{"compound": "monoclinic ordered Ge0.25Si0.75O2", "space_group": "C2", "system": "(100) in-plane biaxial strain of -2.4%, no out-of-plane cell relaxation", "method": "MS2", "calculated minimum direct energy gap [eV]": 5.221}